Calculated properties

DFT (LDA) gives tetragonal MoNTi in I-4m2 (+0.8% biaxial strain parallel to (001)) a density of states within about 0.2 eV of the Fermi level of 0.549 states/eV per atom.
DFT-PBEsol predicts that orthorhombic KO6ScSn2 in Amm2 has a hole mass (harmonic mean over directions) of 1.562 m_e.
rev-vdW-DF2 gives AlB3N4 in Pmm2 (at 1.5 GPa) a volume of 9.3 Å³ per atom.
DFT-PBE predicts that θ-aluminum(III) oxide in C2/m (uniaxial strain ε = +3% along [010]) has a calculated band gap of 4.30 eV. In experiments on unstrained Al2O3 (θ, C2/m), the band gap is 7.4 eV.
optB88-vdW predicts that ZrTiO4 in Cmmm (-1.6% biaxial strain in the (100) plane) has an energy relative to the unstrained cell of 9.896 meV/atom and a mean in-plane stress, positive in tension of -8.690 GPa.
revPBE gives B2 HfRu in Pm-3m a density of states within about 0.2 eV of the Fermi level of 0.226 states/eV per atom and a mean Fermi velocity of 7.278 10⁵ m/s.
DFT-PBEsol predicts that monoclinic Cu2Ni2Ru in C2/m (+3% biaxial strain parallel to (100)) has a density of states within about 0.2 eV of the Fermi level of 1.147 states/eV per atom, a spin polarisation near the Fermi level of -18.92 %, a largest spin moment on one atom of 0.931 μB, an energy relative to the unstrained cell of 13.45 meV/atom and a mean in-plane stress, positive in tension of 5.871 GPa.
DFT-PBE predicts that tetragonal AlAs3Ga2 in I-4m2 (remark: without LO-TO splitting) has a highest zone-center phonon of 363 cm⁻¹.
r2SCAN+D3(BJ) gives cubic Bi2Rb in Fd-3m a bulk modulus of 33 GPa.
hybrid DFT (HSE06) predicts that pyrochroite H2MnO2 in P-3m1 (remark: not the ground state) has a magnetic moment of 1.00 μB per atom.
DFT-PBEsol gives cubic Si3Sn5 in P-43m a lowest optical phonon at the zone centre (negative if imaginary) of 48.76 cm⁻¹.
HSE06@PBE gives orthorhombic dicadmium stannate a calculated band gap of 1.82 eV.
DFT-PBEsol predicts that Zr3Si3N8 in R3 has a calculated band gap of 2.42 eV.
DFT-PBEsol gives rhombohedral Mg2O8Pt3 in R-3m (+1% biaxial strain parallel to (10-10)) a volume of 11.9 Å³ per atom.
SevenNet-0 (machine-learned potential) gives monoclinic Ga2NP in Pm a volume of 16.7 Å³ per atom.
EAM (force field) gives alpha-zirconium (uniaxial strain ε = -0.5% along [0001]) a lowest optical phonon at the zone centre (negative if imaginary) of 87.52 cm⁻¹.